Calculated properties

r2SCAN on r2SCAN+rVV10 geometries gives a freestanding (111)-oriented HfO2 thin film 5 cation layers thick, cut from the ferroelectric orthorhombic Pca2_1 phase (polar axis along c, 1 O per surface replaced by 2 F each, per 45 Å² cell) (remark: not checked against measurements; includes the effect of the field from its faces' net charge) a surface excess energy per unit area, averaged over the top and bottom surfaces and referenced to the crystal and free HF and H2O at 0 K of 0.628 J m-2, an E − E_ref (ref.: bulk monoclinic P21/c with isolated HF and H2O at 0 K) of 237.6 meV per cation and a surface reaction energy for HF on the bare film, per O swapped for 2 F with H2O eliminated (negative if downhill) of -2.451 eV. HSE06 on r2SCAN+rVV10 geometries predicts that a freestanding (101)-oriented ZrO2 thin film 8 cation layers thick, cut from the ferroelectric orthorhombic Pca2_1 phase (polar axis ∥ c, biaxial strain ε = -1.5%, uncapped, P+ and P− faces as in the as-cut film) (remark: not checked against measurements; the film left that phase as it relaxed, and what it became depends on the search) has a (E_slab − N·E_bulk)/(2A), with E_bulk at the same strain as the slab of 1.697 J m-2, a ΔE vs. unstrained bulk m-phase (P21/c) of 555.1 meV per cation and a vacuum level step across the film (positive-polarization side minus negative-polarization side) of 0.01 eV.